Computed values

With HSE06-D3(BJ)//r²SCAN+rVV10, we obtain for the ligand transfer F* + AlCl2(CH3) → Cl* + AlFCl(CH3), which hands Cl to a top La atom (originally bonded to 9 F) on (0001)-oriented LaF3 surface (simulation cell with a 1.33 nm² cross-section parallel to the surface) (remark: not checked against measurements; other bonds change too) a reaction energy ΔE = E(separated products) − E(separated reactants) of -0.41 eV, a ΔE_rxn (separated reactants → adsorbed products, before desorption) of -2.90 eV and an E_des of the gaseous product of 2.49 eV.

Calculations on the reaction Al(N(CH3)2)2* → Al(N(CH3)2)* + N(CH3)2* on Al/Cu-terminated η2-CuAl(001) (axes b < c < a) with RPBE//rev-vdW-DF2 (remark: this method puts whole depositions too far uphill) yield a ΔE_rxn (species adsorbed separately) of 0.38 eV.

With RPBE//rev-vdW-DF2, we obtain for the reaction Al(acac)(CH3)* → Al(acac)* + CH3* on Al-terminated NiAl(100) (acac: acetylacetonate) (remark: this method puts whole depositions too far uphill) a ΔE_rxn (species adsorbed separately) of 0.53 eV.

Calculations on cleavage of a bond to Cl in SiClN(C(CH3)(NCH3))(CH3)* forming SiN(C(CH3)(NCH3))(CH3)* and Cl* on CoSi2(110) terminated by a mixed Co/Si layer with rev-vdW-DF2 (remark: not checked against measurements) yield a ΔE_rxn (species adsorbed separately) of -0.29 eV.

With r²SCAN on r²SCAN+rVV10 geometries, we obtain for the reaction Sr-O + H2 → Sr-H + H-O of one molecule with one Sr-O bond in SrTiO3 (amorphous) (one 2.47 Å bond taken as a low-product site, its attacked Sr bound to 8 O and its leaving O bound to 1 Ti and 2 Sr at 102° and 117° to the bond) (remark: the same calculation in r2SCAN+rVV10 missed its lab check on reaction energies; a learned potential made the glass; other bonds change too; the search is unsure in glasses with a metal; reducing the cations instead may be far more favourable; the attacked bond doesn't fully break) an energy of reaction from the separated gas molecule and glass, negative when energetically favored of 0.21 eV.

Calculations on the decomposition of surface-bound CH2 to surface-bound CH and hydrogen adatom on Ir(100) with RPBE//rev-vdW-DF2 (remark: not checked against measurements) yield a ΔE_rxn (species adsorbed separately) of -0.71 eV.

Calculations on the reaction Si-O + HF → Si-F + H-O of one molecule with one Si-O bond in Y2Si2O7 (amorphous) (mean of representative bonds, n = 2) with r²SCAN+rVV10 (remark: this method missed its lab check on reaction energies; a learned potential made the glass; the search is unsure in glasses with a metal; many such bonds gave no path) yield an energy of reaction from the separated gas molecule and glass, negative when energetically favored of 0.34 eV.

With r²SCAN+rVV10//rev-vdW-DF2, we obtain for the surface reaction ZrHBr3* + H* → ZrBr3* + H2* on D0₂₃-structured ZrAl3(110) terminated by Al (remark: this method puts whole depositions too far uphill) a ΔE_rxn (species adsorbed separately) of 1.19 eV.

Calculations on the reaction O-H* + O-InMe(dmp)* → (O)2In(dmp)* + CH4 (later ligand exchange; following O-H* + InMe2(dmp) → O-InMe(dmp)* + CH4; the grafted In is bonded to one O and one OH of the surface; dmp = 3-dimethylaminopropyl) on hydroxylated bixbyite In2O3(111), with 3.4 bridging OH per nm² (1.78 nm² cell) with ωB97M-V//r²SCAN+rVV10 (remark: not checked against measurements) yield an E_rxn to the isolated products, best site sampled of 0.67 eV.

Calculations on the reaction SiH3OC(CF3)(CHC(CF3)(O))* → SiH2OC(CF3)(CHC(CF3)(O))* + H* on Rh(100) with optB88-vdW//rev-vdW-DF2 (remark: not checked against measurements) yield a ΔE_rxn (species adsorbed separately) of -1.00 eV.

With r²SCAN+rVV10, we obtain for the reaction Si-O + H2 → Si-H + H-O of one molecule with one Si-O bond in x = 1.5 composition of a-SiOₓ modeled by Si44O66 (single representative bond, d(Si–O) = 1.62 Å, ∠Si–O–Si = 148°, attacked Si bonded to 3 O + 1 Si, leaving O to 2 Si) (remark: this method missed its lab check on reaction energies; the glass is a bond-switching model) an energy of reaction from the separated gas molecule and glass, negative when energetically favored of 1.78 eV.

Calculations on *NiCl2 + *H → *NiCl + *HCl on Ni(111) with RPBE//rev-vdW-DF2 (remark: this method puts whole depositions too far uphill) yield a ΔE_rxn (species adsorbed separately) of 1.53 eV.

With HSE06-D3(BJ)//r²SCAN+rVV10, we obtain for the reaction Ga(CH3)3(g) → Ga(CH3)2* + CH3* (dissociative adsorption; Ga(CH3)2 goes to the N atom and CH3 to the Ga atom) at two bonded surface atoms (bare Ga and bare N) on clean GaAs(110) (1.35 nm² cell) (remark: not checked against measurements) an energy of the product relative to the separated reactants of -2.00 eV.

With HSE06-D3(BJ)//r²SCAN+rVV10, we obtain for the reaction GeH3* → GeH2* + H* (decomposition of an adsorbed fragment; the group's H moves to a surface Si atom that is two bonds from its site, and its Ge atom bonds to a surface Si atom that is bonded to its site) at two neighbouring rebonded atoms at a step's foot (Si-GeH3 and Si-H) on otherwise clean Si(001)-2×1 with rebonded SB steps (4.73 nm² cell) (remark: not checked against measurements; a bare dimer is flat rather than buckled in some state; a structure isn't fully relaxed; its electronic state is in doubt; the steps were kept buckled, though a level form with spins is lower in some methods) a ΔEr to the product at the lowest-energy site found of -0.93 eV.

Calculations on the ligand transfer F* + SiHCl(CH3)2 → H* + SiFCl(CH3)2, which hands H to a top Li atom (originally bonded to 5 F) on (100)-oriented LiF surface (simulation cell with a 1.18 nm² cross-section parallel to the surface) with RPBE//r²SCAN+rVV10 (remark: not checked against measurements; a surface atom is also pulled from its site; the product has a lower form) yield a reaction energy ΔE = E(separated products) − E(separated reactants) of 2.70 eV and an E_des of the gaseous product of -0.09 eV.

With r²SCAN+rVV10//rev-vdW-DF2, we obtain for the elementary step Si2H6* → SiH3SiH2* + H* on NiSi(111) (Ni/Si termination) precovered with 1.9 cyclopentadienyl (Cp) per nm² (1.54 nm² of surface per periodic cell) (remark: not checked against measurements) a ΔE_rxn (species adsorbed separately) of -1.47 eV.

With RPBE//r²SCAN+rVV10, we obtain for the reaction SiH2Cl2 → SiH2Cl* + Cl* (dissociative adsorption) on anatase TiO2(101) without adsorbates (calculated in a cell of 1.16 square nanometers) (remark: not checked against measurements; other bonds change too) an energy of reaction from isolated reactants to product of -0.01 eV.

Calculations on the etch step (*Ge)3GeCl + Cl2(g) → (*Ge)2GeCl2 + *GeCl (Cl2 breaking the Ge-Ge back bond) on H/Ge(111) at a coverage of one H on every top-layer Ge atom (computational cell spanning 1.25 nm² in the surface plane) with HSE06-D3(BJ)//r²SCAN+rVV10 with a ωB97M-V cluster correction (remark: not checked against measurements; a ligand bridges two atoms, which the equation doesn't show; other bonds change too) yield an E(product) − E(separated reactants) of -0.44 eV.

Calculations on the reaction Al(CH3CH(CH2)CH3)(EtCp)* → Al(EtCp)* + CH3CH(CH2)CH3* on Al-terminated Ni2Al3(10-11) with RPBE//rev-vdW-DF2 (remark: this method puts whole depositions too far uphill; an adsorbate's ring lies on the surface, and has nearly left its metal) yield a ΔE_rxn (species adsorbed separately) of -0.89 eV.

Calculations on the reaction H* + H* → H2(g) (recombinative desorption) at two bonded surface atoms (Ga-H and N-H) on otherwise clean GaN(10-10) at ε∥ = −1.5% (cell cross-section 1.28 nm² parallel to the surface) with rev-vdW-DF2//r²SCAN+rVV10 (remark: not checked against measurements) yield a net reaction energy to the desorbed, separated products of 1.78 eV, a ΔE_rxn (adsorbed products, before desorption) of 1.67 eV and a product desorption energy of 0.12 eV.

With RPBE//r²SCAN+rVV10, we obtain for the reaction SiHCl* → SiCl* + H* (decomposition of an adsorbed fragment; the group's H moves to a surface Ge atom that is two bonds from its site) bridging the two atoms of one dimer (Ge and Ge) on otherwise clean Si(001)-2×1 with a top layer of Ge (calculated in a cell of 2.36 square nanometers) (remark: not checked against measurements) a ΔE_rxn (product minus reactant energy) of 0.34 eV.

With rev-vdW-DF2, we obtain for the reaction Al(Me-amd)(CH3)* → Al(CH3)* + Me-amd* on Al/Cu-terminated θ-CuAl2(101) (Me-amd: N,N'-dimethylacetamidinate) (remark: this method puts whole depositions too far uphill) a ΔE_rxn (species adsorbed separately) of 0.28 eV.

With RPBE//r²SCAN+rVV10, we obtain for the ligand transfer O* + SOF2 → O-SOF* + F*, which hands F to a top Mg atom (originally bonded to 5 O) on unpassivated MgO(100) surface (simulation cell with a 1.41 nm² cross-section parallel to the surface) (remark: not checked against measurements; a halogen has also taken the site of a surface O; its electronic state is in doubt; other bonds change too) an E(product) − E(separated reactants) of -0.63 eV.

Calculations on the loss of one CH3CH(CH3)O ligand from adsorbed TiO(CH3CH(CH3)O)2, giving TiO(CH3CH(CH3)O)* and CH3CH(CH3)O*, on N/Ti-terminated TiN(100) with rev-vdW-DF2 (remark: this method puts whole depositions too far uphill) yield a ΔE_rxn (species adsorbed separately) of 1.24 eV.

With PBE0-D3(BJ) on r²SCAN+rVV10 geometries, we obtain for the reaction Zn-O + HCl → Zn-Cl + H-O of one molecule with one Zn-O bond in amorphous InGaZnO4 (at one 1.97 Å bond picked for a low product, with the attacked Zn bonded to 4 O, and the leaving O to 2 Zn and 2 In at angles of 84°, 113° and 166° to the bond) (remark: the same calculation in r2SCAN+rVV10 missed its lab check on reaction energies; a learned potential made the glass; other bonds change too; the search is unsure in glasses with a metal; the molecule falls apart with no barrier; the attacked bond doesn't fully break) an energy of reaction from the separated gas molecule and glass, negative when energetically favored of -1.13 eV.

Calculations on the dissociation of adsorbed CH3OH into adsorbed CH3O and H on F-precovered Ru(0001) (11.8 F atoms per nm²) (1.02 nm² of surface per periodic cell) with RPBE//rev-vdW-DF2 (remark: not checked against measurements) yield a ΔE_rxn (species adsorbed separately) of 1.17 eV.

Calculations on the reaction O-Ni(acac)* + H2O → O-Ni(OH)* + Hacac (co-reactant's ligand exchange; following O-H* + Ni(acac)2 → O-Ni(acac)* + Hacac; the grafted Ni is bonded to one O and one OH of the surface) on α-cristobalite SiO2(101) surface with a single-silanol density of 4.9 nm⁻² (cell cross-section 1.63 nm² parallel to the surface) with RPBE//r²SCAN+rVV10 (remark: not checked against measurements; its electronic state is in doubt) yield a ΔE_rxn from the separated reactants to the adsorbed products, prior to desorption of 0.94 eV and a product desorption energy of 0.19 eV.

With RPBE//r²SCAN+rVV10, we obtain for the etch step *RuCl2 + *Cl → RuCl3(g) (the Ru is an adatom, and takes Cl from the terrace) on RuAl(110) with 1.0 Cl per nm² on its terrace (simulation cell with a 1.00 nm² cross-section parallel to the surface) (remark: not checked against measurements; its electronic state is in doubt; r2SCAN+rVV10's magnetism here may be an artefact) a surface reaction energy before product desorption of 0.49 eV and a reaction energy to the adsorbed product in its most stable configuration found of 0.54 eV.

With PBE0-D3(BJ) on r²SCAN+rVV10 geometries, we obtain for the reaction Si-O + H2 → Si-H + H-O of one molecule with one Si-O bond in amorphous Hf2Si2O5N2 (at one 1.66 Å bond picked as typical, with the attacked Si bonded to 2 O and 2 N, and the leaving O to 1 Si and 2 Hf at angles of 92° and 97° to the bond) (remark: the same calculation in r2SCAN+rVV10 missed its lab check on reaction energies; a learned potential made the glass; other bonds change too; the search is unsure in glasses with a metal) an energy of reaction from the separated gas molecule and glass, negative when energetically favored of 1.84 eV.

Calculations on the reaction TiCpCl2* → TiCl2* + (Cp)* on Si/Ti-terminated Ti5Si3(0001) with RPBE//rev-vdW-DF2 (remark: this method puts whole depositions too far uphill; the program warned about an electronic state; an adsorbate's ring lies on the surface, and has nearly left its metal) yield a ΔE_rxn (species adsorbed separately) of 0.03 eV.

With r²SCAN+rVV10//rev-vdW-DF2, we obtain for the dissociation of adsorbed H2O into adsorbed OH and H on Cl-precovered Mo(110) (5.3 Cl atoms per nm²) (1.12 nm² of surface per periodic cell) (remark: not checked against measurements) a ΔE_rxn (species adsorbed separately) of -1.17 eV.

Calculations on the reaction SiH3Cl* → SiH3* + Cl* on Si-terminated MnP-type RhSi(011) (axes b < a < c) precovered with 4.4 CH2CHCH2 per nm² (1.58 nm² of surface per periodic cell) with optB88-vdW//rev-vdW-DF2 (remark: not checked against measurements; an adsorbed state may be short-lived; the layer rearranges into a higher form than its reference, and a lower one may exist) yield a ΔE_rxn (species adsorbed separately) of -0.08 eV.